Simulation summary

According to r²SCAN+D3(BJ)-ATM, CAl4Cl6O (R3m) (remark: doubtful) has a directionally averaged hole effective mass (harmonic mean) of 1.513 mₑ.